HSE06+D3 run on CdAg2GeTe4 in I-42m, tetragonal finished: energy of formation = -0.15 eV/atom
r2SCAN+U run on orthorhombic tin tungstate finished: calculated Kane energy of the transition across the least direct gap = 0.04 eV, calculated height of the onset of absorption above the band gap = 0.59 eV, birefringence at 589 nm = 0.477, refractive index at 589 nm = 3.06
Boltzmann equation in r2SCAN+U run on FeAuO2 in R-3m, temperature: 300, grain: 50 finished: mean width of the phonons, as a share of their frequency, at 300 K by the Boltzmann equation in r2SCAN+U = 1.57 %, share of the lattice thermal conductivity that is tunnelling between modes at 300 K by the Boltzmann equation in r2SCAN+U = 0.58 %
r2SCAN, for the best-conducting or the mean polarisation run on Th4Sm2LaN7 in P1, triclinic finished: energy of the lowest plasmon for the best-conducting or the mean polarisation = 2.08 eV